First-principles data

## TaNbC2 (P-6)
SCAN results
N(E) within ~0.4 eV of E_F: 0.527 states/eV per atom

## MoSeTe, sheet
PET-OMAD-S (machine-learned potential) results
lowest ω_opt(Γ) (< 0 if imaginary): 134.7 cm^-1

## Al2PSb (R3m), +1.2% [1-100]/[11-20] shear strain
SevenNet-l3i5+D3(BJ) (machine-learned potential) results
energy relative to the unstrained structure: 0.324 meV per atom
tangential stress: 0.356 GPa

## GaAl3P2As2 (Pm), +0.8% uniaxial deformation along [001]
PBEsol results
hole effective mass (harmonic mean over directions): 0.253 mₑ
energy relative to the unstrained structure: 0.478 meV per atom
uniaxial tensile stress (negative in compression): 0.928 GPa